Pm-3n Mo3Si(110) on Pnma Ca3SiO(100) / r²SCAN+rVV10 with HSE06 band edges (remark: this method failed a lab check: a barrier's change between two metals on one substrate) / electron Schottky barrier 0.675 eV / hole Schottky barrier -0.122 eV
Fm-3m Ag(100)/Fm-3m KBr(100) / r²SCAN+rVV10 with HSE06 band edges (remark: this method failed a lab check: a barrier's change between two metals on one substrate) / electron Schottky barrier 2.16 eV / hole Schottky barrier 3.35 eV [experiment: Ag on KBr: Schottky barrier for electrons = 4.3 eV (single crystal, internal photoemission threshold)]
P6_3/mmc Ti2InN(0001)/P6_3/mmc SrIn2P2(0001), fit 2 / r²SCAN+rVV10 with HSE06 band edges (remark: this method failed a lab check: a barrier's change between two metals on one substrate) / electron Schottky barrier 0.597 eV / hole Schottky barrier 0.406 eV
Fm-3m Cu(100) on I4/mmm Sr3Ti2O7(001), fit 2 / r²SCAN+rVV10 with HSE06 band edges (remark: this method failed a lab check: a barrier's change between two metals on one substrate) / electron Schottky barrier 0.355 eV / hole Schottky barrier 3.10 eV
single-layer phosphorene contacted by Bi(01-12) / r²SCAN+rVV10 with HSE06 band edges (remark: this method failed a lab check: a barrier's change between two contacts, against spectra) / electron Schottky barrier 0.448 eV / hole Schottky barrier 1.07 eV
P4/mmm CoPt(101)/R-3m KNdTe2(0001) / r²SCAN+rVV10 with HSE06 band edges (remark: this method failed a lab check: a barrier's change between two metals on one substrate; 4f levels left out) / electron Schottky barrier 1.76 eV / hole Schottky barrier -0.174 eV
P6/mmm YSi2(10-10)/P4_2/nmc ZrO2(100), fit 3 / r²SCAN+rVV10 with HSE06 band edges (remark: this method failed a lab check: a barrier's change between two metals on one substrate) / electron Schottky barrier 1.04 eV / hole Schottky barrier 4.65 eV
P2_1/m TaSe3(001)/Pnma LaBO3(101) / r²SCAN+rVV10 with HSE06 band edges (remark: this method failed a lab check: a barrier's change between two metals on one substrate) / electron Schottky barrier 5.43 eV / hole Schottky barrier 1.30 eV
Cmcm Hf3AlN(001)/F-43m CdSe(110) / r²SCAN+rVV10 with HSE06 band edges (remark: this method failed a lab check: a barrier's change between two metals on one substrate) / electron Schottky barrier -0.127 eV / hole Schottky barrier 1.52 eV
Fm-3m Rh(111)/I-42d SiO2(100) / r²SCAN+rVV10 with HSE06 band edges (remark: this method failed a lab check: a barrier's change between two metals on one substrate) / electron Schottky barrier 3.79 eV / hole Schottky barrier 4.03 eV
R-3m Sb(0001)/Pm-3m CsAu(110) / r²SCAN+rVV10 with HSE06 band edges (remark: this method failed a lab check: a barrier's change between two metals on one substrate) / electron Schottky barrier -0.0698 eV / hole Schottky barrier 1.14 eV
Cmcm TiSi2(010)/Fm-3m TbN(100), fit 2 / r²SCAN+rVV10 with HSE06 band edges (remark: this method failed a lab check: a barrier's change between two metals on one substrate; 4f levels left out) / electron Schottky barrier -0.249 eV / hole Schottky barrier 0.978 eV
Pm-3m Ti3AlN(100)/Fm-3m GeTe(100) / r²SCAN+rVV10 with HSE06 band edges (remark: this method failed a lab check: a barrier's change between two metals on one substrate) / electron Schottky barrier 0.266 eV / hole Schottky barrier 0.0157 eV
P4/mmm NbIr(101) on Pnma SrCaGe(001) / r²SCAN+rVV10 with HSE06 band edges (remark: this method failed a lab check: a barrier's change between two metals on one substrate) / electron Schottky barrier 0.538 eV / hole Schottky barrier 0.318 eV
Fe(110) in contact with ZrO2(−111) (baddeleyite structure) / r²SCAN+rVV10 with HSE06 band edges / electron Schottky barrier 1.38 eV
amorphous MgSiO3 on 4H-SiC / r²SCAN with hybrid band edges (remark: a learned potential made the glass; this method failed a lab check: barrier for electrons) / conduction band offset (MgSiO3 minus 4H-SiC) 1.91 eV
CoAl(110) on Sc2O3(110) (bixbyite structure) / r²SCAN+rVV10 with HSE06 band edges / electron Schottky barrier 1.83 eV
single-layer GaS contacted by Cu(100) / r²SCAN+rVV10 with HSE06 band edges (remark: this method failed a lab check: a barrier's change between two contacts, against spectra) / electron Schottky barrier 0.584 eV / hole Schottky barrier 2.69 eV
Pm-3m AuZn(100)/Fm-3m CaS(100) / r²SCAN+rVV10 with HSE06 band edges (remark: this method failed a lab check: a barrier's change between two metals on one substrate) / electron Schottky barrier 0.554 eV / hole Schottky barrier 2.84 eV
P21/m MoTe2(001) on R-3m RbDyS2(0001) / r²SCAN+rVV10 with HSE06 band edges (remark: this method failed a lab check: a barrier's change between two metals on one substrate; 4f levels left out) / electron Schottky barrier 2.87 eV / hole Schottky barrier 0.270 eV
Pm-3m ZrIr3(100)/Fm-3m SrO(100) / r²SCAN+rVV10 with HSE06 band edges (remark: this method failed a lab check: a barrier's change between two metals on one substrate) / electron Schottky barrier 1.94 eV / hole Schottky barrier 2.83 eV
Im-3m Ta(110) on Cm AlGa3N4(010) [wurtzite (11-20)] / r²SCAN+rVV10 with HSE06 band edges (remark: this method failed a lab check: a barrier's change between two metals on one substrate) / electron Schottky barrier 1.12 eV / hole Schottky barrier 2.61 eV
Pm-3m SmRh(110)/Pnma SrZrO3(001) / r²SCAN+rVV10 with HSE06 band edges (remark: this method failed a lab check: a barrier's change between two metals on one substrate; 4f levels left out) / electron Schottky barrier 1.31 eV / hole Schottky barrier 3.99 eV
P63/mmc NiSb(10-11) on Cc Cu2SiSe3(010) / r²SCAN+rVV10 with HSE06 band edges (remark: this method failed a lab check: a barrier's change between two metals on one substrate) / electron Schottky barrier 0.758 eV / hole Schottky barrier 0.655 eV